First-principles data

formula & symmetry & method & mean distance from the Sc site to its 6 nearest neighbours [Å] \\
\hline
monoclinic CaP4Sc2Ti & No. 10 & r2SCAN meta-GGA & 2.673 \\